First-principles data

| formula | symmetry | case | method | result |
|---|---|---|---|---|
| YTeF | No. 166 | - | DFT-PBEsol | lowest optical phonon at the zone centre (negative if imaginary) 29.07 cm⁻¹ |
| Be2Zn5S4Se3 | R3m | - | PET-OMAD-S (machine-learned potential) | lowest optical phonon at the zone centre (negative if imaginary) 34.51 cm⁻¹; mean lattice thermal conductivity at 300 K 11.27 W/(m K); lattice thermal conductivity across the c axis at 300 K 13.27 W/(m K); lattice thermal conductivity along the c axis at 300 K 7.253 W/(m K); mean lattice thermal conductivity at 300 K with a single isotope of each element 11.83 W/(m K) |
| BaAu2Al3 | No. 191 | - | PET-OMAD-S (machine-learned potential) | lowest optical phonon at the zone centre (negative if imaginary) 72.21 cm⁻¹ |
| InN | - | -1.6% uniaxial strain along [11-20] | PET-MAD-S 1.6 (machine-learned potential) | lowest optical phonon at the zone centre (negative if imaginary) 84.72 cm⁻¹ |
| Ba3Tl2O5Se | No. 123 | - | DFT (r2SCAN) | lowest optical phonon at the zone centre (negative if imaginary) -73.14 cm⁻¹ |
| CaAsN | No. 11 | - | PET-OMAD-S (machine-learned potential) | lowest optical phonon at the zone centre (negative if imaginary) 86.64 cm⁻¹ |
| Ba2Rh | No. 164 | on the lattice of Ba2Au | hybrid DFT (HSE06) | lowest optical phonon at the zone centre (negative if imaginary) 20.50 cm⁻¹ |
| Ti2CuAl | No. 123 | - | hybrid DFT (HSE06) | lowest optical phonon at the zone centre (negative if imaginary) 135.1 cm⁻¹ |